1. diniobium carbide in P-3m1, No. 164: PBEsol crystallographic density Dx 7.93 g cm⁻³, decomposition energy ΔEd (compound minus competing phases) 17 meV/atom, density of states at the Fermi level 0.44 per eV per atom; vs measured: density = 7.85 g/cm³ (Mo2C type, x-ray)
2. GdBiS3 in Pnma: r²SCAN modulus of elasticity in shear 26 GPa, Young's modulus (Y) 66 GPa
3. ZnMnTe2 in R3m, No. 160, neutral Te vacancy: r2SCAN+rVV10 change in total supercell magnetisation on introducing a vacancy 0.00 μB
4. CsNaCdS2 in I-4m2, No. 119: HSE06 V/N 29 Å³ per atom
5. liberite (lithium beryllium silicate): G0W0@r2SCAN, before the exciton one-shot GW bandgap before subtracting the exciton binding energy 9.76 eV
6. Zr4MoZn3 in P4/mmm, No. 123: r²SCAN surface energy of the most stable facet and termination 1.34 J m⁻², work function of the most stable termination of the lowest-energy surface 3.28 eV
7. Mg2AgAl(3 1 0) surface in Cmcm, No. 63: r²SCAN electron work function 3.7 eV
8. NaC5H2O5N3·2H2O in P-1: HSE06 calculated E_gap 3.2 eV
9. Ru2SeS3 in P21, No. 4, Sb-on-Se substitution: r2SCAN, against HSE06's band edges defect donor level below the conduction band edge 1.30 eV, acceptor level position above Ev 0.19 eV, depth of the deepest CTL from the closest band edge 0.19 eV
10. RbGd2CuS4 in Cmcm, No. 63: HSE06 calculated direct gap Eg^dir 2.09 eV
11. AuCd8Zn7Sn16Sb32 in P-4, No. 81: r2SCAN+rVV10 V/N 33 Å³ per atom
12. B8 beryllium selenide: HSE06 calculated direct gap Eg^dir 3.27 eV; vs measured: BeSe (zincblende, F-43m): smallest direct gap = 5.5 eV (direct gap at zone centre)
13. LaHf2F11 in Ibam, No. 72: DD-RSH-CAM with spin-orbit coupling calculated DD-RSH-CAM direct–fundamental gap difference Eg,dir − Eg 0.08 eV
14. Pb4SeCl6 in Cm, No. 8: r2SCAN+rVV10 magnetic moment 0.0 Bohr magnetons per atom
15. MnHf7O16 in P1, No. 1: r2SCAN0 enthalpy of formation -3.6 eV per atom
16. YNiAl2 in Cmcm, No. 63: r²SCAN crystallographic density Dx 4.72 g cm⁻³, decomposition energy ΔEd (compound minus competing phases) -39 meV/atom, crystal binding energy relative to isolated atoms 4.67 eV per atom, density of states at the Fermi level 0.38 per eV per atom
17. AlB2-type calcium disilicide: r²SCAN magnetic moment 0.0 Bohr magnetons per atom
18. Ge3SiTe4 in Pmn21, No. 31: r2SCAN+rVV10 V/N 26 Å³ per atom
19. hafnium ditelluride in P-3m1, No. 164: vdW-DF3-opt2 V/N 30 Å³ per atom
20. Ga4SnO8 in C2/m, No. 12, neutral O vacancy: HSE06 change in total supercell magnetisation on introducing a vacancy 0.00 μB
21. Mg2C in Fm-3m: r²SCAN V/N 13 Å³ per atom
22. Ag2ZnSnSe3S(1 1 -2) surface in Cm, No. 8: r2SCAN+rVV10 (remark: a learned potential puts a cut that couldn't be used 0.09 J/m² lower) CBM depth below vacuum (semi-local functional) 5.09 eV, semi-local DFT ionization potential (IP) 5.38 eV
23. YZr2N3 in I4/mmm, interstitial C: r²SCAN C binding energy (one added atom) -2.96 eV, effective volume of one added carbon atom 12.6 Å3, net cell magnetic moment change ΔM for one added C atom 0.00 μB
24. MgGeTeO6 in P312, No. 149: HSE06 calculated direct gap Eg^dir 4.80 eV
25. Zr4Cd2N in Fd-3m, No. 227: r2SCAN+rVV10 enthalpy of formation -0.6 eV per atom
26. LaNi6Si4(20-21) surface in P-6m2, No. 187: the study of adsorption in HSE06+D4 (starting from r2SCAN's structures) HSE06+D4 adsorption energy of hydrogen -0.93 eV, E_ads of CO (HSE06+D4) -2.11 eV, difference in adsorption energies (H minus CO) at the HSE06-D4 level 1.18 eV
27. Zr7N8 in P-1, No. 2: r²SCAN crystal elongation from the Wulff construction 1.01, Wulff shape flatness 1.04, surface area fraction of the dominant form on the equilibrium crystal shape 30 %, Wulff-averaged surface energy 1.47 J m⁻², formation energy at a particle size of 5 nm -1.716 eV per atom, equilibrium crystal shape (ECS) sphericity Ψ 0.83
28. CrOF in Pmmn: r²SCAN calculated E_gap 2.0 eV
29. CrGeSbO6 in P42nm, element: Cr: PBEsol+U+V (U and V by linear response) largest atomic magnetic moment from PBEsol+U+V 2.46 μB
30. olivine-type Mg2SnSe4: HSE06 calculated E_gap 2.4 eV
31. ZnIn2SnAs4(1 0 2) surface in I-42m, No. 121: RPBE (remark: relaxed again to a volume 9% larger than its try's) RPBE adsorption energy of O 0.96 eV, RPBE Ead(CO) -0.06 eV, RPBE adsorption energy of O relative to that of CO 1.02 eV
32. MgSnAsP(1 0 0) surface in I212121, No. 24: r²SCAN surface energy 0.8 J m⁻²